Within B2GP-PLYP-D3(BJ)//ωB97X-D3(BJ), the gas-phase dissociative electron attachment e⁻ + HfF(NMe2)2 → Hf(NMe2)2⁻ + F (remark: not checked against measurements) is found to have a thermochemical reaction threshold ΔE(0 K) of 6.77 eV.
Within CCSD(T)//ωB97X-D3(BJ), gas-phase negative ion formation via e⁻ + InH2F → InH2⁻ + F (remark: not checked against measurements) is found to have a thermochemical reaction threshold ΔE(0 K) of 3.72 eV.
the gas-phase dissociative ionization e⁻ + Ir(hfac) → Ir + hfac⁺ (rearranged) + 2 e⁻ (hfac: hexafluoroacetylacetonato) was studied in B2GP-PLYP-D3(BJ)//ωB97X-D3(BJ) (remark: not checked against measurements; includes a large, rough spin-orbit shift), where its thermochemical reaction threshold ΔE(0 K) equals 13.70 eV.
Within ωB97M-V//ωB97X-D3(BJ), the gas-phase ion-pair formation e⁻ + GaMe2(CH2Ph) → GaMe2⁺ + CH2Ph⁻ + e⁻ (remark: not checked against measurements) is found to have a thermochemical reaction threshold ΔE(0 K) of 7.76 eV.